Formula, System, Theory, Remark, "d33,f of a substrate-clamped film along the c axis [pm/V]"
"Hf0.5Zr0.5O2 (polar orthorhombic, No. 29) doped with Ba and W on 6.25% and 6.25% of the cation sites respectively", "fully relaxed, one Hf14Zr14Ba2W2O64 special quasirandom structure (SQS), single-domain, x_1 along the long axis and x_3 along P, with P referenced to fluorite", HSE06, not checked against measurements, -6.65